Computed values

* V2PdS2Se4 (space group C2/m): r²SCAN+SOC (remark: doubtful: it includes the strain energy of another functional's geometry) formation energy per atom -0.7 eV per atom
* Zn3CdSe2Te2 (space group Cm): MACE-MPA-0 (machine-learned potential) formation energy per atom -0.6 eV per atom
* ZrTeS4 (space group C2/m): MS-B86bl (remark: doubtful: it includes the strain energy of another functional's geometry) formation energy per atom -0.7 eV per atom
* Al4Fe3Mn2 (space group P-3m1): DFT (LDA) (remark: doubtful: it includes the strain energy of another functional's geometry) formation energy per atom -0.3 eV per atom
* Au2Pt (space group P-3m1): GAM (remark: doubtful: it includes the strain energy of another functional's geometry) formation energy per atom 0.0 eV per atom
* Cs2AlF5 (space group P4/mmm): hybrid DFT (HSE06) formation energy per atom -3.4 eV per atom
* Pt4Ta4SiGe3 (space group Pm): optPBE-vdW (remark: doubtful: it includes the strain energy of another functional's geometry) formation energy per atom -0.4 eV per atom
* Ga2ZnCu2S5 (space group Cm): DFT (PBEsol) formation energy per atom -0.6 eV per atom